{"formula": "a-InGaZnO₄ cooled at a rate of 270 × 10¹² K/s", "case": "Zn atom (bonded to 4 O at 1.91 to 2.08 Å), undefected host, quenched structure no. 6", "xc": "LAK on r2SCAN geometries", "remark": "such values missed their lab check; a learned potential made the glass; the sign means little, as η is near 1", "⁶⁷Zn NQCC (C_Q) [MHz]": 19.0}
{"formula": "amorphous 1:3:2 indium-gallium-zinc oxide", "case": "Zn atom (neighbours O at 1.96, 1.97 and 1.98 Å; H at 1.69 Å; nearest metal Ga at 3.27 Å; 1.69 Å from the defect) at interstitial H (charge -1; as H on metal; nearest metals Zn at 1.7 Å, Zn at 2.1 Å, Ga at 2.5 Å, In at 3.2 Å and Zn at 3.4 Å)", "xc": "HSE06 on r2SCAN geometries", "remark": "such values missed their lab check; a learned potential made the glass; usually not the lowest form at this charge", "⁶⁷Zn NQCC (C_Q) [MHz]": 6.6, "EFG asymmetry parameter η": 0.64}
{"formula": "a-InZnO (In:Zn = 1:3)", "case": "Zn atom (bonded to 5 O at 1.91 to 2.40 Å), undefected host, quenched structure no. 4", "xc": "LAK on r2SCAN geometries", "remark": "such values missed their lab check; a learned potential made the glass", "⁶⁷Zn NQCC (C_Q) [MHz]": -24.0}
{"formula": "amorphous In-Ga-Zn oxide (In:Ga:Zn = 3:1:2)", "case": "Zn atom (bonded to 4 O; 3.82 Å from the defect) at an O vacancy holding one H (charge +1; as H on metal; the missing O was bonded to 2 In, 1 Ga and 1 Zn; nearest metals In at 2.0 Å, In at 2.2 Å, Ga at 2.3 Å, Zn at 2.9 Å and Ga at 3.3 Å)", "xc": "HSE06 on r2SCAN geometries", "remark": "such values missed their lab check; a learned potential made the glass", "⁶⁷Zn NQCC (C_Q) [MHz]": -26.2}
{"formula": "amorphous 1:3:6 indium-gallium-zinc oxide", "case": "Zn atom (bonded to 4 O at 1.93 to 2.06 Å), undefected host, quenched structure no. 3", "xc": "HSE06 on r2SCAN geometries", "remark": "such values missed their lab check; a learned potential made the glass", "⁶⁷Zn NQCC (C_Q) [MHz]": 27.2}
{"formula": "a-InZnO (In:Zn = 1:1)", "case": "Zn atom (bonded to 5 O; 2.48 Å from the defect) at interstitial H (charge +1; as a hydroxyl; nearest metals Zn at 2.3 Å, Zn at 2.5 Å, In at 2.7 Å, Zn at 2.7 Å and In at 2.9 Å)", "xc": "HSE06 on r2SCAN geometries", "remark": "such values missed their lab check; a learned potential made the glass; includes a lasting rearrangement of the glass", "⁶⁷Zn NQCC (C_Q) [MHz]": 17.7}
{"formula": "a-GaZnO (Ga:Zn = 2:1)", "case": "Zn atom (neighbours O at 1.93, 1.99 and 2.09 Å; H at 1.72 Å; nearest metal Zn at 2.71 Å; 1.72 Å from the defect) at interstitial H (charge -1; as H on metal; nearest metals Zn at 1.7 Å, Zn at 1.8 Å, Zn at 1.9 Å, Ga at 3.1 Å and Ga at 3.5 Å)", "xc": "HSE06 on r2SCAN geometries", "remark": "such values missed their lab check; a learned potential made the glass; usually not the lowest form at this charge; includes a lasting rearrangement of the glass", "⁶⁷Zn NQCC (C_Q) [MHz]": -16.3, "EFG asymmetry parameter η": 0.61}
{"formula": "a-GaZnO (Ga:Zn = 1:1)", "case": "Zn atom (bonded to 4 O; 3.50 Å from the defect) at an O vacancy holding one H (charge +1; as H on metal; the missing O was bonded to 2 Ga and 1 Zn; nearest metals Zn at 1.9 Å, Ga at 2.1 Å, Ga at 2.2 Å, Ga at 3.2 Å and Zn at 3.2 Å)", "xc": "HSE06 on r2SCAN geometries", "remark": "such values missed their lab check; a learned potential made the glass", "⁶⁷Zn NQCC (C_Q) [MHz]": -28.3}
{"formula": "amorphous In-Ga-Zn oxide (In:Ga:Zn = 2:1:1)", "case": "Zn atom (bonded to 4 O at 1.89 to 2.07 Å), defect-free, quenched sample 2", "xc": "r2SCAN with semicore states", "remark": "such values missed their lab check; a learned potential made the glass", "⁶⁷Zn NQCC (C_Q) [MHz]": -14.9}
{"formula": "amorphous 5:1:6 indium-gallium-zinc oxide", "case": "Zn atom (bonded to 4 O; 3.59 Å from the defect) at interstitial H (charge -1; as H on metal; nearest metals Zn at 1.7 Å, Zn at 1.8 Å, Zn at 2.7 Å, Zn at 3.1 Å and Zn at 3.2 Å)", "xc": "HSE06 on r2SCAN geometries", "remark": "such values missed their lab check; a learned potential made the glass; usually not the lowest form at this charge", "⁶⁷Zn NQCC (C_Q) [MHz]": 19.1}
{"formula": "amorphous 2:1:2 indium-gallium-zinc oxide", "case": "Zn atom (neighbours O at 1.93, 1.96, 2.03 and 2.06 Å; nearest metal Zn at 2.97 Å; 2.26 Å from the defect) at an O vacancy (charge +2; the missing O was bonded to 1 In, 1 Ga and 1 Zn; nearest metals Zn at 2.3 Å, Ga at 2.7 Å, In at 3.0 Å, In at 3.1 Å and Ga at 3.4 Å)", "xc": "LAK on r2SCAN geometries", "remark": "such values missed their lab check; a learned potential made the glass", "⁶⁷Zn NQCC (C_Q) [MHz]": -20.9, "EFG asymmetry parameter η": 0.47}
{"formula": "amorphous 1:1:4 indium-gallium-zinc oxide", "case": "Zn atom (bonded to 4 O; 3.20 Å from the defect) at an O vacancy (charge +2; the missing O was bonded to 2 In, 1 Ga and 1 Zn; nearest metals In at 1.9 Å, Zn at 2.0 Å, Ga at 2.4 Å, In at 2.6 Å and Zn at 3.2 Å)", "xc": "LAK on r2SCAN geometries", "remark": "such values missed their lab check; a learned potential made the glass", "⁶⁷Zn NQCC (C_Q) [MHz]": 31.8}